DFT results

Calculations on interstitial C at the coincidence interface of RuAl(110) with Ti-terminated TiN(111) (one solute atom per 1.64 nm², matched at 13:21 surface cells, rotated by 11.3°, TiN strained by 1.7% and -1.2%) with GGA-PBEsol (remark: the same calculation in r2SCAN missed its lab check; an idealized interface, with no sites tried inside the TiN; the conductor would break within itself first) yield a Δ(2γ_int) per solute atom in the Rice-Wang model, solute on the TiN fracture surface (negative = embrittling) of 0.76 eV.
Calculations on the reaction Ni(CO)2* + 2 Cl* → Ni vacancy + NiCl2(CO)2(g) at a top Ni atom (originally bonded to 5 Cl) on NiCl2(10-14) (1.44 nm² cell) with RPBE//r²SCAN+rVV10 (remark: not checked against measurements) yield a ΔE_des of the etch product of -0.40 eV.